Computed values

[r²SCAN on r²SCAN+rVV10 geometries] bare α-Al2O3(0001), surface Al atom (bonded to 6 O; 0.7 Å below the adsorbate-free surface's top heavy atom) beside reacted SiH3Cl (split into SiH3 (on O) and Cl (on Al)), coverage 0.73 per nm² (remark: other products may be lower): initial-state Bader charge of Al (no core hole) = 2.49 e, Bader charge on Al in the core-hole state, including the charge of the hole = 2.93 e